DFT results

stannite Cu2HgGeS4 in I-42m (-1.5% uniaxial strain along [110]) was studied in MACE-MPA-0 (machine-learned potential), where its minimum optical phonon frequency ω_min at the Γ point (imaginary modes negative) equals 40.77 cm-1.
Within MACE-MPA-0 (machine-learned potential), AgPd2As in Fm-3m is found to have a minimum optical phonon frequency ω_min at the Γ point (imaginary modes negative) of 56.84 cm-1.
Within r²SCAN, NaScMnCl6 in P312 is found to have a minimum optical phonon frequency ω_min at the Γ point (imaginary modes negative) of 73.71 cm-1.
Mg2CdZn2Se5 in Imm2 was studied in GGA-PBEsol, where its minimum optical phonon frequency ω_min at the Γ point (imaginary modes negative) equals 37.69 cm-1, its ε_∞ (isotropic average) equals 6.270, its direction-averaged lattice contribution to the thermal conductivity at 300 K equals 6.108 W/(m·K), its direction-averaged lattice contribution to the thermal conductivity at 300 K with every element isotopically pure equals 6.315 W/(m·K) and its directionally averaged long-wavelength refractive index equals 2.504.
hexagonal vanadium disilicide was studied in GGA-PBEsol, where its minimum optical phonon frequency ω_min at the Γ point (imaginary modes negative) equals 156.7 cm-1.
WTa5 in P-3m1 (under 8 GPa) was studied in HSE, where its minimum optical phonon frequency ω_min at the Γ point (imaginary modes negative) equals 112.0 cm-1.
Within HSEsol, AlCdSiN3 in P2_1 (biaxial ε_∥ = -3%, (100) plane) is found to have a minimum optical phonon frequency ω_min at the Γ point (imaginary modes negative) of 121.3 cm-1.
PdTa in P4/nmm (biaxial ε_∥ = +1.5%, (001) plane) was studied in EAM (force field), where its minimum optical phonon frequency ω_min at the Γ point (imaginary modes negative) equals 114.3 cm-1.